First-principles data

## Sr2Fe3O5 (Cmmm, #65), FM spin arrangement
SOGGA11 results
net magnetic moment: 0.96 μB per atom